r²SCAN gives Ga2SeSTe (#9) an average distance d_avg from Se to the 3 nearest atoms of 2.454 Å and an average distance d_avg from S to the 3 nearest atoms of 2.335 Å.
GGA-PBEsol predicts that C54 TiSi2 (Fddd) (remark: without LO-TO splitting) has a maximum zone-center phonon frequency (no LO-TO splitting) of 441 cm^-1.
HSE gives MoWGe4 (#65) (under 6 GPa) (remark: without LO-TO splitting) a maximum zone-center phonon frequency (no LO-TO splitting) of 291 cm^-1.
LDA predicts that Na2CaGeCl6 (#146) (remark: doubtful) has a m_e* of 1.41 m_e.